Simulation summary

amorphous HfO₂ with 6.7 OH/nm², tetrakis(dimethylamido)hafnium adsorbed on a full inhibitor layer of (3-aminopropyl)triethoxysilane (bound by APTES + H* → SiC7H18NO2* + C2H6O; 1.7 per nm²), cell footprint 1.19 nm² by ωB97M-V//r2SCAN+rVV10 (remark: not checked against measurements; one patch of a glass that a learned potential made) => energy of molecular adsorption, with negative values meaning bound -1.04 eV
clean TiN(100), reaction Y(MeCp)3 → C18H20Y* + H* (by C-H scission, with the H going to the surface's N; Y(MeCp)3 = tris(methylcyclopentadienyl)yttrium), lateral cell area 1.16 nm², under 10 Pa of gas by transition-state theory on optB88-vdW//r2SCAN+rVV10 (remark: r2SCAN+rVV10 missed its lab check on sticking probabilities; the product can fall back, so it assumes a further step that takes 1 s; with estimated vibrations) => log10 of the net rate per site in s⁻¹ at 150 °C, ignoring competing reactions -12.7, log10 of the net rate per site in s⁻¹ at 250 °C, ignoring competing reactions -13.2, log10 of the net rate per site in s⁻¹ at 350 °C, ignoring competing reactions -13.5, log10 of the net rate per site in s⁻¹ at 450 °C, ignoring competing reactions -13.7
SiOCH, modeled as methylated amorphous SiO₂ with 2.8 Si-CH₃ and 1.4 OH per nm², reaction O-H* + Cu(hfac)2 → O-Cu(hfac)* + Hhfac (Cu(hfac)2 = bis(hexafluoroacetylacetonato)copper), cell footprint 2.90 nm² by rev-vdW-DF2//r2SCAN+rVV10 (remark: r2SCAN+rVV10 missed its lab check on barriers; one patch of a glass that a learned potential made; the slab may have a lower form) => ETS − EIS, with the adsorbed state as initial state (IS) 1.15 eV, ΔE‡ relative to the separated reactants 0.16 eV
clean (110) surface of tungsten, reaction HfCl4 → HfCl3* + Cl* at a full inhibitor layer of butanethiol (bound by BuSH → C4H9S* + ½ H2; 6.1 per nm²), less one molecule per cell,, cell footprint 1.48 nm² by optB88-vdW//r2SCAN+rVV10 (remark: not checked against measurements; the inhibitors move aside, over an unknown barrier; the reference layer relaxed to a lower form; the top may be a constrained point on the way into the layer; the top of the way in, as none of the reaction's own was located) => ΔE‡ relative to the separated reactants 0.42 eV, ΔETS, inhibited minus uninhibited surface, each at its best site 2.87 eV
clean (0001) surface of ruthenium, reaction C8H20NSi* + H2O → SiMe2(nBu)(NMe2) + OH* at a full inhibitor layer of butyl(dimethylamino)dimethylsilane (bound by SiMe2(nBu)(NMe2) → SiC8H20N* + ½ H2; 1.9 per nm²), cell footprint 1.57 nm² by optB88-vdW//r2SCAN+rVV10 (remark: r2SCAN+rVV10 missed its lab check on layers' densities and losses) => ETS − EIS, with the adsorbed state as initial state (IS) 0.85 eV, ΔE‡ relative to the separated reactants 0.53 eV, reaction energy to the adsorbed products, relative to the separated reactants -0.29 eV, reaction energy to the fully separated products, referenced to the separated reactants 0.94 eV, desorption energy of the gaseous by-product 1.23 eV